First-principles data

the reaction cyclo[C(C(CH2)2)CH(O)CHC(CH)CHCH]* → cyclo[C(C(CH2)2)CH(O)CHC(C)CHCH]* + H* on Ru(0001); harmonic transition-state theory on rev-vdW-DF2 (remark: this method missed its lab check on barriers); log10 of the forward rate constant in s⁻¹ (200 °C): 10.6; log10 of the forward rate constant in s⁻¹ (300 °C): 11.0; log10 of the forward rate constant in s⁻¹ (400 °C): 11.4; log10 of the backward rate constant in s⁻¹ (300 °C, per site at unit coverages): 8.0
the reaction BHCl2* → BHCl* + Cl* on Cu(111); harmonic transition-state theory on r2SCAN+rVV10//rev-vdW-DF2 (remark: the same calculation in rev-vdW-DF2 missed its lab check on barriers); log10 of the forward rate constant in s⁻¹ (200 °C): 10.9; log10 of the forward rate constant in s⁻¹ (300 °C): 11.3; log10 of the forward rate constant in s⁻¹ (400 °C): 11.5; log10 of the backward rate constant in s⁻¹ (300 °C, per site at unit coverages): 8.9; log10 of the reaction probability per collision from the gas (300 °C): 0.0
CH2CH(CH)O* + O* → CH2CH(C)O* + OH* on Rh(211); harmonic transition-state theory on optB88-vdW//rev-vdW-DF2 (remark: the same calculation in rev-vdW-DF2 missed its lab check on barriers); log10 of the forward rate constant in s⁻¹ (200 °C, per site at unit coverages): -0.6; log10 of the forward rate constant in s⁻¹ (300 °C, per site at unit coverages): 1.8; log10 of the forward rate constant in s⁻¹ (400 °C, per site at unit coverages): 3.5; log10 of the backward rate constant in s⁻¹ (300 °C, per site at unit coverages): -3.1
the reaction SiBrI2* → SiI2* + Br* on Si-terminated hexagonal MoSi2(10-11); harmonic transition-state theory on RPBE//rev-vdW-DF2 (remark: the surface itself rearranges); log10 of the forward rate constant in s⁻¹ (200 °C): 9.6; log10 of the forward rate constant in s⁻¹ (300 °C): 10.2; log10 of the forward rate constant in s⁻¹ (400 °C): 10.6; log10 of the backward rate constant in s⁻¹ (300 °C, per site at unit coverages): 4.0
the reaction HCOOH* → COOH* + H* on Mo(110) precovered with 6.2 O per nm², 1.12 nm² cell; harmonic transition-state theory on RPBE//rev-vdW-DF2 (remark: the layer rearranges into a higher form than its reference, and a lower one may exist; the barrier may be too high, as the path starts above the reactants' lowest state); log10 of the forward rate constant in s⁻¹ (200 °C): 11.6; log10 of the forward rate constant in s⁻¹ (300 °C): 12.0; log10 of the forward rate constant in s⁻¹ (400 °C): 12.2
elementary step TiI4* → TiI3* + I* over the silicon-terminated (021) facet of C49-phase TiSi2 (axis convention a < c < b); harmonic transition-state theory on rev-vdW-DF2 (remark: this method missed its lab check on barriers; the surface itself rearranges; the saddle has no imaginary mode on a rigid slab; it probably has a faster way to split); log10 of the forward rate constant in s⁻¹ (200 °C): 12.6; log10 of the forward rate constant in s⁻¹ (300 °C): 12.7; log10 of the forward rate constant in s⁻¹ (400 °C): 12.7
PF* dissociation to F* and P* on the Co(0001) surface; harmonic transition-state theory on RPBE//rev-vdW-DF2; log10 of the forward rate constant in s⁻¹ (200 °C): 4.6; log10 of the forward rate constant in s⁻¹ (300 °C): 6.1; log10 of the forward rate constant in s⁻¹ (400 °C): 7.2; log10 of the backward rate constant in s⁻¹ (300 °C, per site at unit coverages): 6.1
surface step AlH2* + NiCl2* → AlH2Cl* + NiCl* on the Al/Ni-terminated (110) face of NiAl; harmonic transition-state theory on r2SCAN+rVV10//rev-vdW-DF2 (remark: the same calculation in rev-vdW-DF2 missed its lab check on barriers; the saddle is only one stage's, and another may be higher; DFT didn't follow the whole path); log10 of the forward rate constant in s⁻¹ (200 °C, per site at unit coverages): 10.8; log10 of the forward rate constant in s⁻¹ (300 °C, per site at unit coverages): 11.1; log10 of the forward rate constant in s⁻¹ (400 °C, per site at unit coverages): 11.3; log10 of the backward rate constant in s⁻¹ (300 °C, per site at unit coverages): 8.5
formation of Al* and CH3CH(CH2)CH3* from Al(CH3CH(CH2)CH3)* over the Al-terminated (110) facet of Al3Ta; harmonic transition-state theory on r2SCAN+rVV10//rev-vdW-DF2 (remark: the same calculation in rev-vdW-DF2 missed its lab check on barriers); log10 of the forward rate constant in s⁻¹ (200 °C): 5.4; log10 of the forward rate constant in s⁻¹ (300 °C): 6.6; log10 of the forward rate constant in s⁻¹ (400 °C): 7.5; log10 of the backward rate constant in s⁻¹ (300 °C, per site at unit coverages): 7.0
CH3NH2* → CH3NH* + H* on Ni/Si-terminated NiSi(111); harmonic transition-state theory on r2SCAN+rVV10//rev-vdW-DF2 (remark: the same calculation in rev-vdW-DF2 missed its lab check on barriers); log10 of the forward rate constant in s⁻¹ (200 °C): 5.6; log10 of the forward rate constant in s⁻¹ (300 °C): 6.9; log10 of the forward rate constant in s⁻¹ (400 °C): 7.8; log10 of the backward rate constant in s⁻¹ (300 °C, per site at unit coverages): 1.3; log10 of the reaction probability per collision from the gas (300 °C): 0.0
AlHCl2* → AlCl2* + H* on Al/Sc-terminated Al3Sc(111); harmonic transition-state theory on r2SCAN+rVV10//rev-vdW-DF2 (remark: the same calculation in rev-vdW-DF2 missed its lab check on barriers); log10 of the forward rate constant in s⁻¹ (200 °C): 13.0; log10 of the forward rate constant in s⁻¹ (300 °C): 13.1; log10 of the forward rate constant in s⁻¹ (400 °C): 13.1; log10 of the backward rate constant in s⁻¹ (300 °C, per site at unit coverages): 8.7; log10 of the reaction probability per collision from the gas (300 °C): 0.0
the reaction CH2CH* → CH2C* + H* on Si-terminated PtSi(011) (axes b < a < c); harmonic transition-state theory on optB88-vdW//rev-vdW-DF2 (remark: the same calculation in rev-vdW-DF2 missed its lab check on barriers); log10 of the forward rate constant in s⁻¹ (200 °C): -7.2; log10 of the forward rate constant in s⁻¹ (300 °C): -3.6; log10 of the forward rate constant in s⁻¹ (400 °C): -1.1
MoOCl2(ad) → MoOCl(ad) + Cl(ad) on β-Mo2N(001) (Mo/N-terminated); harmonic transition-state theory on RPBE//rev-vdW-DF2; log10 of the forward rate constant in s⁻¹ (200 °C): 12.4; log10 of the forward rate constant in s⁻¹ (300 °C): 12.4; log10 of the forward rate constant in s⁻¹ (400 °C): 12.5; log10 of the backward rate constant in s⁻¹ (300 °C, per site at unit coverages): 8.1
reaction Ni(iPr-amd)* → Ni* + iPr-amd* on Ni-terminated δ-Ni2Si(100) (axes b < a < c), iPr-amd: N,N'-diisopropylacetamidinate; harmonic transition-state theory on rev-vdW-DF2 (remark: this method missed its lab check on barriers); log10 of the forward rate constant in s⁻¹ (200 °C): 7.4; log10 of the forward rate constant in s⁻¹ (300 °C): 8.3; log10 of the forward rate constant in s⁻¹ (400 °C): 9.0; log10 of the backward rate constant in s⁻¹ (300 °C, per site at unit coverages): 8.5
reaction star-C4* → CCC* + C* on Si-terminated IrSi(011) (axes b < a < c), star-C4: three bare carbon atoms around a fourth; harmonic transition-state theory on rev-vdW-DF2 (remark: this method missed its lab check on barriers); log10 of the forward rate constant in s⁻¹ (200 °C): -0.2; log10 of the forward rate constant in s⁻¹ (300 °C): 2.3; log10 of the forward rate constant in s⁻¹ (400 °C): 4.0; log10 of the backward rate constant in s⁻¹ (300 °C, per site at unit coverages): 5.3
CH3C(CH)NCCH3* → CH3C(CH)N* + CH3C* on Si-terminated CoSi2(111); harmonic transition-state theory on rev-vdW-DF2 (remark: this method missed its lab check on barriers); log10 of the forward rate constant in s⁻¹ (200 °C): 3.9; log10 of the forward rate constant in s⁻¹ (300 °C): 5.6; log10 of the forward rate constant in s⁻¹ (400 °C): 6.8; log10 of the backward rate constant in s⁻¹ (300 °C, per site at unit coverages): 6.5